DFT results

rutile GeO2 in P42/mnm, no. 136, gallium–silicon defect pair (Ga(Ge)–Si(Ge)), charge +1, spin 1, about Cs symmetry, nucleus: Ge with 6 O at 1.82 to 1.98 Å, 1.98 Å from the atom with the most spin; DD-PBE0 on HSE06 geometries (remark: the isotropic part lacks core polarization); ⁷³Ge Fermi contact hyperfine interaction: 3.56 MHz; anisotropic ⁷³Ge hyperfine coupling constant b (A∥ = a + 2b): 0.13 MHz
diamond-cubic Ge in Fd-3m, no. 227, indium–vacancy defect pair (In(Ge)–Vac(Ge)), at the measured lattice, charge -2, spin 1/2, about C2h symmetry, nucleus: Ge with 4 Ge at 2.45 to 2.48 Å, 4.16 Å from the atom with the most spin, mean of 4 alike; r²SCAN on HSE06 geometries (remark: probably depends on the cell's size; sensitive to the k-mesh; the isotropic part lacks core polarization); ⁷³Ge Fermi contact hyperfine interaction: -2.45 MHz; anisotropic ⁷³Ge hyperfine coupling constant b (A∥ = a + 2b): -0.75 MHz
zinc-blende SiGe, mercury at the silicon position (Hg(Si)), an ordered alloy, charge -1, spin 1/2, about Cs symmetry, nucleus: Ge with 3 Si at 2.37 to 2.38 Å and 1 Hg at 2.63 Å, with the most spin; DD-PBE0 on HSE06 geometries (remark: sensitive to the k-mesh; the isotropic part lacks core polarization); ⁷³Ge Fermi contact hyperfine interaction: -34.6 MHz; anisotropic ⁷³Ge hyperfine coupling constant b (A∥ = a + 2b): -13.7 MHz
monoclinic ZrO2 in P21/c, Ge on Zr's site next to Ge on Zr's site, charge +1, spin 1/2, about Ci symmetry, nucleus: Ge with 5 O at 1.82 to 1.96 Å, part of the defect, 1.85 Å from the atom with the most spin, mean of 2 alike; r²SCAN on HSE06 geometries (remark: the isotropic part lacks core polarization); ⁷³Ge Fermi contact hyperfine interaction: 12.2 MHz; anisotropic ⁷³Ge hyperfine coupling constant b (A∥ = a + 2b): 0.27 MHz